Simulation summary

| Compound | Space group | Method | Result |
|---|---|---|---|
| cesium thallium oxide CsTlO | C2/m | r²SCAN+rVV10 | density 7.13 g/cm³; energy above competing phases -98 meV/atom; cohesive energy 3.13 eV/atom |
| CsTaB₆O₁₂ | P3̄1c | r²SCAN+rVV10 | density 3.83 g/cm³; cohesive energy 6.74 eV/atom |